Within DFT-LDA, HfV₂N [P4/nmm, no. 129] (cell parameters taken from TiV₂N) is found to have an electronic density of states near the Fermi level (within about 0.2 eV) of 0.904 states/eV per atom.

ZrCuSn [P6₃mc, no. 186] was studied in DFT (r2SCAN), where its electronic density of states near the Fermi level (within about 0.2 eV) equals 0.349 states/eV per atom, its Drude plasma energy ħω_p averaged over directions equals 2.856 eV, its in-plane Drude plasma frequency equals 1.816 eV, its intraband plasma frequency ω_p (E ∥ c) equals 4.228 eV, its direction-averaged ρλ equals 24.73 10⁻¹⁶ Ω m² and its (ρλ)_ab equals 57.60 10⁻¹⁶ Ω m².

Within DFT-LDA, Pt₂AuCu [P4/mmm, no. 123] (cell parameters taken from Ni₂AuCu) is found to have an electronic density of states near the Fermi level (within about 0.2 eV) of 0.730 states/eV per atom and an average Fermi velocity of 5.054 10⁵ m/s.

Within DFT (r2SCAN), Zr2Si [I4/mcm] (-0.8% biaxial strain in the (001) plane) is found to have an electronic density of states near the Fermi level (within about 0.2 eV) of 0.459 states/eV per atom, an E(ε) − E(0) of 2.165 meV/atom and an average of the two in-plane principal stresses (tension taken as positive) of -2.204 GPa.

Within DFT (PBEsol), VAl [P2₁/m, no. 11] is found to have an electronic density of states near the Fermi level (within about 0.2 eV) of 0.711 states/eV per atom, an average Fermi velocity of 2.668 10⁵ m/s, a Hill shear modulus of 77.69 GPa, a VRH Young's modulus of 199.0 GPa, a ν_H of 0.281 and a polycrystalline longitudinal sound velocity of 7.399 km s⁻¹.

Within DFT (r2SCAN), Ti₃AlC₂N₂ [P3m1, no. 156] is found to have an electronic density of states near the Fermi level (within about 0.2 eV) of 0.312 states/eV per atom.

Within vdW-DF-cx, HfPdAgAl [F4̄3m, no. 216] is found to have an electronic density of states near the Fermi level (within about 0.2 eV) of 0.394 states/eV per atom and an average Fermi velocity of 5.272 10⁵ m/s.

Ca₂RuIrGaSi [Pmm2, no. 25] (applied [010]–[100] shear of +2.25%) was studied in WC, where its electronic density of states near the Fermi level (within about 0.2 eV) equals 0.304 states/eV per atom.

Within DFT (PBEsol), TaNbMoP₃ [Cm, no. 8] is found to have an electronic density of states near the Fermi level (within about 0.2 eV) of 0.379 states/eV per atom, a Hill shear modulus of 134.0 GPa, a VRH Young's modulus of 333.0 GPa, a Drude plasma energy ħω_p averaged over directions of 3.631 eV, a direction-averaged ρλ of 17.52 10⁻¹⁶ Ω m² and a ν_H of 0.242.

Cu₂HgPbS₄ [I4̄2m, no. 121] (+1% equibiaxial strain in (001)) was studied in r2SCAN+rVV10, where its electronic density of states near the Fermi level (within about 0.2 eV) equals 0.228 states/eV per atom, its E(ε) − E(0) equals 0.747 meV/atom and its average of the two in-plane principal stresses (tension taken as positive) equals 0.553 GPa.

Nb₂WTaC₄ [Cm, no. 8] was studied in hybrid DFT (HSE06), where its electronic density of states near the Fermi level (within about 0.2 eV) equals 0.440 states/eV per atom.

Within DFT-LDA, Nb5Fe [P4/mmm] (+0.8% biaxial strain in the (001) plane) is found to have an electronic density of states near the Fermi level (within about 0.2 eV) of 0.959 states/eV per atom, a degree of spin polarisation around E_F of 1.13 %, a maximum local spin moment of 0.583 Bohr magnetons, an E(ε) − E(0) of 2.056 meV/atom and an average of the two in-plane principal stresses (tension taken as positive) of 2.479 GPa.

Within BEEF-vdW, VSe2 [P63/mmc] (on the lattice of VS2) is found to have an electronic density of states near the Fermi level (within about 0.2 eV) of 0.351 states/eV per atom, a degree of spin polarisation around E_F of 5.75 % and a maximum local spin moment of 0.849 Bohr magnetons.

Within hybrid DFT (HSE06), Mo₃Ru [P2/m, no. 10] (cell parameters taken from Mo₃Ag) is found to have an electronic density of states near the Fermi level (within about 0.2 eV) of 0.764 states/eV per atom and an average Fermi velocity of 5.093 10⁵ m/s.

MgRh₅ [R32, no. 155] was studied in hybrid DFT (HSE06), where its electronic density of states near the Fermi level (within about 0.2 eV) equals 0.916 states/eV per atom.

CoSi [Immm, no. 71] (cell parameters taken from RuSi) was studied in DFT (r2SCAN), where its electronic density of states near the Fermi level (within about 0.2 eV) equals 0.506 states/eV per atom, its average Fermi velocity equals 3.555 10⁵ m/s, its degree of spin polarisation around E_F equals -28.00 % and its maximum local spin moment equals 0.726 Bohr magnetons.